{"compound": "Si(nPr)Cl3 adsorbed on Si(100)-(2×1), with one H on each dimer atom", "system": "coverage 0.85 per nm², intact", "method": "r2SCAN+rVV10", "closest nonbonded H···H contact between adsorbate and surface [angstrom]": 2.29}
{"compound": "HexSH adsorbed on diamond(100)-(2×1), with one H on each dimer atom", "system": "coverage 0.99 per nm², intact", "method": "r2SCAN+rVV10", "closest nonbonded H···H contact between adsorbate and surface [angstrom]": 2.13}
{"compound": "SiHMe3 adsorbed on β-Si3N4(0001) with 6.0 NH2 and 6.0 NH per nm²", "system": "coverage 0.67 per nm², intact", "method": "r2SCAN+rVV10", "closest nonbonded H···H contact between adsorbate and surface [angstrom]": 2.33}
{"compound": "SiMe3(NEt2) adsorbed on amorphous SiO2 with 4.1 Si-CH3 per nm²", "system": "not dissociated, surface concentration 0.69E14 cm-2", "method": "r2SCAN+rVV10", "remark": "one small patch, and a learned potential made the glass", "closest nonbonded H···H contact between adsorbate and surface [angstrom]": 2.00}
{"compound": "iPrOH adsorbed on 4H-SiC(0001), with one H on each top Si atom", "system": "not dissociated, surface concentration 1.02E14 cm-2", "method": "r2SCAN+rVV10", "closest nonbonded H···H contact between adsorbate and surface [angstrom]": 2.29}
{"compound": "HfCp2Me2 adsorbed on TiN(111), with a full layer of NH in the places of the next N", "system": "not dissociated, surface concentration 1.08E14 cm-2", "method": "r2SCAN+rVV10", "remark": "an idealized termination", "closest nonbonded H···H contact between adsorbate and surface [angstrom]": 2.03, "largest Δr(Hf–C) upon adsorption [angstrom]": 0.034}